Q: What does HSE06 give for a Pt interstitial (Ptᵢ) in 4H-silicon carbide (P6₃mc) (ground-state structure at each charge state q) (remark: it may have changed its form; not checked against measurements)?
A: The strain-induced shift in formation energy under +2% in-plane biaxial strain on (001), charge state q = 0 is -1340 meV.

Task: estimate the rev-vdW-DF2//r2SCAN+rVV10 result for the reaction Hf(NMe2)4 → Hf(NMe2)3* + NMe2* (Hf(NMe2)4 = tetrakis(dimethylamido)hafnium) at a full inhibitor layer of butanethiol (bound by BuSH → C4H9S* + ½ H2; 5.9 per nm²), less one molecule per cell, on clean Mo(110) (cell footprint 1.54 nm²) (remark: not checked against measurements; a surface atom is drawn up, over an unknown barrier; from a constrained structure, not a true saddle).
Answer: saddle-point energy relative to the isolated reactants 5.92 eV, activation barrier relative to the adsorbed state 6.43 eV and change in transition-state energy on inhibition, inhibited minus uninhibited, most favourable site on each surface 8.66 eV